Simulation summary

crystal & space group & system & functional & mean atomic volume [Å^3/atom] \\
\hline
YPt2Si2 & I4/mmm & nonmagnetic calculation & r²SCAN & 17.6 \\
NaCuCd & Imma & - & r²SCAN & 19.4 \\
Sr3Pb5 & Cmcm & no spin & GGA-PBE & 34.5 \\
Ag3CoCl8 & P-3 & - & r2SCAN+U & 24.4 \\